Calculated properties

HCl on a (2×2)-O overlayer at fcc hollows on Ir(111), θ_O = 1/4 ML, coverage 0.98 per nm², intact by rev-vdW-DF2 (remark: at best metastable, as a reacted form is lower in r2SCAN+rVV10) -> shortest Cl(adsorbate)-Ir(surface) bond length 2.57 angstrom
atomic Cl adsorbed on bare IrO2(110), coverage 0.83 per nm² by r2SCAN+rVV10 (remark: the thin slab distorts) -> shortest Cl(adsorbate)-Ir(surface) bond length 2.26 angstrom